According to r2SCAN, intrinsic part, bands filled at 300 K, BiPd2Te3 in P-3m1 has a r2SCAN SHC of -144 ħ/e S/cm and a collinear spin Hall conductivity from r2SCAN with spins parallel to the spin current of 64 ħ/e S/cm. According to r2SCAN, intrinsic part, bands filled at 300 K, TaNb$_4$C$_5$ (tantalum niobium carbide) in Immm, #71 has a r2SCAN SHC of -122 ħ/e S/cm. According to r2SCAN, intrinsic part, bands filled at 300 K, 211 MAX phase chromium aluminum carbide has a r2SCAN SHC of -68 ħ/e S/cm and a collinear spin Hall conductivity from r2SCAN with spins parallel to the spin current of 22 ħ/e S/cm. According to r2SCAN, intrinsic part, bands filled at 300 K, YTa$_2$N$_4$ (yttrium tantalum nitride) in Pnma, #62 has a r2SCAN SHC of -68 ħ/e S/cm and a collinear spin Hall conductivity from r2SCAN with spins parallel to the spin current of 63 ħ/e S/cm. According to r2SCAN, intrinsic part, bands filled at 300 K, intermetallic ZnAl$_2$ in P$\bar{3}$m1, #164 has a r2SCAN SHC of -76 ħ/e S/cm. At the r2SCAN, intrinsic part, bands filled at 300 K level, SbTe3 in P4/mmm shows a r2SCAN SHC of -36 ħ/e S/cm and a collinear spin Hall conductivity from r2SCAN with spins parallel to the spin current of 24 ħ/e S/cm. At the r2SCAN, intrinsic part, bands filled at 300 K level, Sc$_4$TaN$_5$ (scandium tantalum nitride) in I4/m, #87 shows a r2SCAN SHC of -41 ħ/e S/cm and a collinear spin Hall conductivity from r2SCAN with spins parallel to the spin current of 47 ħ/e S/cm. According to r2SCAN, intrinsic part, bands filled at 300 K, Ti3ON in C2/m has a r2SCAN SHC of -87 ħ/e S/cm and a collinear spin Hall conductivity from r2SCAN with spins parallel to the spin current of 39 ħ/e S/cm. According to r2SCAN, intrinsic part, bands filled at 300 K, ε-dititanium nitride has a r2SCAN SHC of -97 ħ/e S/cm and a collinear spin Hall conductivity from r2SCAN with spins parallel to the spin current of 11 ħ/e S/cm.